Compound & Case & Theory & Remark & Quadrupole coupling C_Q of ¹¹⁵In [MHz] \\
\hline
amorphous InGaZnO4 of low density (5.24 g/cm³) & In atom (bonded to 5 O; 2.72 Å from the defect) at an O vacancy holding one H (charge -1; as H on metal; the missing O was bonded to 1 In, 1 Ga and 1 Zn; nearest metals In at 1.5 Å, Ga at 1.7 Å, Zn at 1.9 Å, Zn at 3.4 Å and Zn at 3.4 Å) & HSE06 on r2SCAN geometries & such values missed their lab check, which had only other elements; a learned potential made the glass; metals trap two of the electrons, and in HSE06 such forms are almost never as stable as charge +1 & -237 \\